Computed values

[r²SCAN] MnTaN2 [Cmcm]: density ρ = 10.68 g cm⁻³, E_compound − E_competing phases = 73 meV per atom, energy of cohesion = 6.13 eV/atom, DOS at E_F = 0.16 per eV per atom
[RPBE] In3Ni [I4/mmm], (001)-oriented surface, no spin: vacuum work function = 3.66 eV
[r²SCAN] CaLi2O2 [P-3m1]: calculated energy band gap = 5.29 eV
[r2SCAN+rVV10] Lu2BaSe4 [Pnma]: density ρ = 6.94 g cm⁻³, E_compound − E_competing phases = -68 meV per atom, energy of cohesion = 5.42 eV/atom [measured: density 6.97 g/cm³ (CaFe2O4 type, X-ray)]